{"formula": "WMo3S5Se3", "sg": "Pm", "case": "neutral vacant Mo site (next to 4 S and 2 Se), vs. pure elements, 24 atoms/cell", "xc": "SevenNet-0 (machine-learned potential)", "remark": "doubtful: it includes the strain energy of another functional's geometry", "formation energy [eV]": 4.7}
{"formula": "gallium aluminum arsenide Ga3Al2As5", "sg": "Cm", "xc": "DFT (PBE)", "lattice constant a [Å]": 7.044, "lattice constant b [Å]": 20.35, "lattice constant c [Å]": 4.069}
{"formula": "intermetallic IrCu", "sg": "R-3m", "xc": "vdW-DF-cx", "formation energy [eV per atom]": 0.1}
{"formula": "monoclinic KO3Cl(010) slab", "case": "slab thickness = 11.2 Å", "xc": "DFT (r2SCAN)", "mean distance to the nearest neighbour [Å]": 1.732, "distance between the film's outermost nuclei [Å]": 10.61, "shortest distance between two atoms [Å]": 1.474}
{"formula": "tin silicide SnSi2", "sg": "Cm", "xc": "DFT-LDA", "remark": "doubtful: it includes the strain energy of another functional's geometry", "formation energy [eV per atom]": 0.1}
{"formula": "niobium ruthenium boride NbRuB", "sg": "P-62m", "xc": "DFT (PBE)", "density of states within about 0.4 eV of the Fermi level [states/eV per atom]": 0.572}
{"formula": "nickel boride NiB", "sg": "Cmcm", "case": "(001) surface, slab thickness = 10.4 Å", "xc": "DFT (PBEsol)", "density of states within about 0.2 eV of the Fermi level [states/eV per atom]": 0.320}
{"formula": "Li2PdIn", "sg": "F-43m", "case": "Pb substituting for In, 1 in 8", "xc": "DFT (PBEsol)", "lattice constant a [Å]": 6.322, "mean distance from the doped site to its 8 nearest neighbours [Å]": 2.765, "change in volume per atom [%]": 0.794}
{"formula": "As2Se3", "sg": "P2_1/c", "case": "sheet, 2L", "xc": "PBE+D4", "electron affinity [eV]": 4.0}
{"formula": "CoF2", "sg": "P42/mnm", "case": "(001) surface, 6.4 Å film", "xc": "DFT (PBEsol)", "largest spin moment on one atom [μB]": 2.650}
{"formula": "titanium ruthenium oxide TiRuO4", "sg": "Cmmm", "xc": "DFT (PBEsol)", "volume [Å³ per atom]": 10}
{"formula": "tantalum selenide TaSe2", "case": "Cl incorporated on the Se sublattice in a sheet, x_Cl = 7.14%", "xc": "DFT (PBEsol)", "density of states within about 0.4 eV of the Fermi level [states/eV per atom]": 0.604}